Simulation summary

When zinc-blende ZnTe is calculated with PBEsol, with HSE06's band energies, the hole momentum relaxation time is 42 fs, the μh (best axis, full matrix elements) is 150 cm²/(V s), the p-type Seebeck coefficient magnitude predicted by that model for 10¹⁸ carriers/cm³ is 420 uV/K, the valence-band DOS mass m*_DOS based on HSE06 band energies is 0.72 m0, the μ(m*_DOS/m0)^(3/2) for electrons is 50 cm²/(V s) and the hole mobility weighted by the density-of-states effective mass to the power 3/2 is 96 cm²/(V s). We ran derived from displacements and Berry phases for the dielectric response (r²SCAN) on Ca3VO6 [Cmc2_1] and found that its wavenumber of the lowest infrared-active vibration is 124 1/cm.